Simulation summary

Compound, System, Theory, Remark, Result
"P-4m2 AlInP2(112) [zincblende (110)] on I-42d ZnSiAs2(110), fit 3", -, r2SCAN+rVV10 with HSE06 band edges, not checked against measurements, VBO (AlInP₂ relative to ZnSiAs₂) -0.52 eV; CBO (AlInP₂ relative to ZnSiAs₂) -0.03 eV
Fd3̄m LaNi₂ (100)/Cmcm BaPd (010), -, r2SCAN+rVV10, -, work of separation 1.20 J m-2; shortest interatomic distance across the interface 2.48 Å; contact potential difference 1.22 eV
MoIr on InP(110), -, r2SCAN with HSE06 band edges, this method failed its lab check, Schottky barrier to the conduction band 0.24 eV; Schottky barrier to the valence band 1.10 eV
Pm-3m TmTl(111) on Fm-3m Li2S(111), -, r2SCAN+rVV10 with HSE06 band edges, this method failed a lab check: a barrier's change between two metals on one substrate; 4f levels left out, Schottky barrier to the conduction band 0.37 eV; Schottky barrier to the valence band 3.96 eV
β-Ga₂O₃ (001)/Cu₂Sb interface, -, r²SCAN, -, interfacial energy per unit area (γ_int) 1.44 J m-2
F4̄3m SiC (110)/P3̄m1 BaMg₂Sb₂ (0001), -, r2SCAN+rVV10, -, work of separation 1.58 J m-2; shortest interatomic distance across the interface 2.14 Å; interfacial dipole shift 1.46 eV
SiGe (001)/ScPt interface, -, r2SCAN with HSE06 band edges, this method failed its lab check, Schottky barrier to the conduction band 0.38 eV; Schottky barrier to the valence band 0.66 eV
InAs/GaSb(001) heterojunction with an interfacial Cu interstitial, sheet concentration of 1.33×10¹⁴ atoms/cm², r²SCAN, -, ΔE (interstitial in GaSb interior minus main interface site) 0.12 eV; E(interstitial at interface) − E(main interface site) 0.00 eV; ΔE (interstitial in InAs interior minus main interface site) -0.01 eV
NiAl (110) deposited on polar orthorhombic hafnia-structured ZrO₂ (210), -, r2SCAN+rVV10, this method failed a lab check: a work of adhesion's change between two substrates, work of separation 1.15 J m-2; interfacial work of adhesion (bounded above by 2γ of the metal) 1.15 J m-2; contact angle 115 deg
I4̄2d ZnSiAs₂ (110)/P3̄m1 CaMg₂Bi₂ (0001), -, r2SCAN+rVV10, -, work of separation 0.77 J m-2; shortest interatomic distance across the interface 2.52 Å; interfacial dipole shift 1.41 eV
crystalline AlTa on amorphous HfO2 with 7 O/nm² between them, -, r2SCAN with HSE06 band edges, a learned potential made the glass; doubtful, Schottky barrier to the valence band 4.102 eV
"crystalline Mo₃ZrC₄/amorphous Al₂O₃, interfacial oxygen 7 nm⁻²", -, r2SCAN with HSE06 band edges, a learned potential made the glass; doubtful, Schottky barrier to the valence band 3.787 eV